Within MEAM (force field), MnFeNi6 (P4/mmm) (remark: without LO-TO splitting) is found to have a highest Γ-point phonon frequency of 309 cm^-1.